DFT results

When Si on Hf's site next to W on Hf's site in monoclinic HfO2 [P21/c] (charge 0, spin 1, about C1 symmetry, nucleus: Hf with 7 O at 2.03 to 2.30 Å, 3.32 Å from the atom with the most spin) is calculated with HSE06 (remark: hardly checked against measurements for such a metal; the isotropic part lacks core polarization), the principal ¹⁷⁷Hf hyperfine value (smallest in size) is 9.31 MHz, the principal ¹⁷⁷Hf hyperfine value (middle in size) is 9.71 MHz and the principal ¹⁷⁷Hf hyperfine value (largest in size) is 10.5 MHz.
When the band of the O-H stretch of weakly hydrogen-bonded OH bonded to Si (one mode per cell) at the reacting site before the step O-H* + SiMe3(NMe2) → O-SiMe3* + HNMe2 on α-quartz SiO2(10-10) with a vicinal silanol density of 7.6 nm⁻² (in-plane cell area of 1.3 nm²) is calculated with r2SCAN+rVV10 (remark: such values missed their lab check in r2SCAN+rVV10), the harmonic wavenumber is 3634 cm-1 and the harmonic wavenumber with D in place of H is 2648 cm-1.